Simulation summary

Ba₂AgHg₄Sb₃ [P4̄m2, tetragonal] by BEEF-vdW (remark: doubtful: it includes the strain energy of another functional's geometry) => formation energy -0.3 eV per atom
Ru2NiAl4 [R-3m] by DFT (r2SCAN) => mean atomic volume 14 Å³/atom